{"compound": "polar orthorhombic Hf₀.₅Zr₀.₅O₂ whose cation sites are 6.25% Al and 3.12% Ce, with 1.56% of the O sites vacant to compensate", "system": "zero stress, single Zr₁₅Hf₁₄Al₂CeO₆₃ SQS, single domain, axis 1 ∥ long axis, axis 3 ∥ P (fluorite reference)", "method": "DFT-LDA", "remark": "not checked against measurements", "C11 [GPa]": 365, "C22 [GPa]": 383, "C33 [GPa]": 365, "C23 [GPa]": 130, "C13 [GPa]": 126, "C12 [GPa]": 155}
{"compound": "solid Ru(C6H4N)(C5H5) (C6H4N has SMILES [N-]=C=C1C=CC=C1)", "system": "molecular crystal, space group P212121, 4 formula units per primitive cell, hypothetical packing copied from the Fe analogue", "method": "rev-vdW-DF2", "remark": "this method missed its lab check on differences between like compounds; probably too high, as the crystal has no thermal expansion or disorder", "sublimation entropy ΔS_sub at 298 K and 1 bar [J/(mol K)]": 205}
{"compound": "Pt₂Al₃", "space_group": "P-3m1", "method": "PBEsol + defect scattering theory", "remark": "not checked against measurements; this defect holds the excess only above a site fraction of about 1e-07 at 400 °C", "dilute-limit residual resistivity increase per at.% of excess Al, off-stoichiometry accommodated by Al antisites on the Pt sublattice [micro-ohm cm]": 8.87}
{"compound": "splitting of chemisorbed SiH₃Cl into adsorbed SiH₃ and a chlorine adatom on Si-terminated NiSi₂(111)", "method": "RPBE//rev-vdW-DF2", "remark": "the reactant is unbound in this method, so this means little", "transition-state energy relative to the adsorbed reactant [eV]": 0.76}
{"compound": "gas-phase reaction GeH3(OiPr) → GeH4 + Me2CO", "method": "CCSD(T)//PBE0-D3(BJ)", "remark": "not checked against measurements", "H_TS − H_reactants at 298 K, single step [kJ mol⁻¹]": 262.8}
{"compound": "amorphous HfO₂ surface with an OH density of 6.7 nm⁻²", "system": "HfCl4 adsorbed, 1.19 nm² supercell", "method": "r2SCAN+rVV10", "remark": "not checked against measurements; one patch of a glass that a learned potential made", "ΔE_ads for the molecularly adsorbed state (negative = stable) [eV]": -2.85}
{"compound": "lanthanum-doped Al₀.₆₇Sc₀.₃₃N, hexagonal BN-like polymorph with planarity enforced, 16.7% cation-site doping", "system": "epitaxially strained to the (0001) plane of the wurtzite phase at +2% biaxial strain, single Al₂₄Sc₁₆La₈N₄₈ SQS", "method": "r2SCAN+rVV10", "remark": "the same calculation in HSE06 missed its lab check", "calculated E_gap (counting any defect levels) [eV]": 1.4}
{"compound": "gaseous SnF2Br⁺", "system": "singlet, cation of: bromodifluorotin", "method": "ωB97X-D3(BJ)", "ZPE [eV]": 0.135}
{"compound": "a-In–Ga–Zn–O with cation ratio In:Ga:Zn = 3:1:2", "system": "Zn atom (neighbours O at 1.94, 1.98, 1.99 and 2.14 Å; nearest metal Zn at 2.78 Å; 3.58 Å from the defect) at an O vacancy (charge +2; the missing O was bonded to 1 In, 1 Ga and 2 Zn; nearest metals Ga at 1.9 Å, In at 2.4 Å, Zn at 2.4 Å, Zn at 2.9 Å and Zn at 3.0 Å)", "method": "HSE06 ΔSCF on r2SCAN geometries", "remark": "not checked against measurements; a learned potential made the glass; includes a lasting rearrangement of the glass; without the cell's charged background, about 0.2 eV higher per unit of positive charge", "Zn 2p core-level shift (CLS) from the mean Zn binding energy in the pristine film [eV]": 0.48}
{"compound": "reaction C2H4* → 2 CH2* on Al-terminated θ-CuAl2(001)", "method": "r2SCAN+rVV10//rev-vdW-DF2", "remark": "the same calculation in rev-vdW-DF2 missed its lab check; the surface itself rearranges", "transition-state energy relative to the adsorbed reactant [eV]": 1.89, "saddle-point energy with respect to the gaseous reactant [eV]": 0.45}
{"compound": "saddle point of the gas-phase NbF₅ + CH₃CH(CH₃)OH → Nb(CH₃CH(CH₃)O)F₄ + HF protolysis step", "system": "S = 0 pathway", "method": "ωB97X-D3(BJ)", "imag. freq. (abs. value) [1/cm]": 438, "overall charge on the first reactant's atoms by Hirshfeld (stockholder) partitioning [e]": -0.09}
{"compound": "reaction SiFI(g) → SiF(g) + I(g)", "method": "PBE0-D3(BJ)//ωB97X-D3(BJ)", "remark": "not checked against measurements", "bond strength (BDE, 0 K) [eV]": 3.12}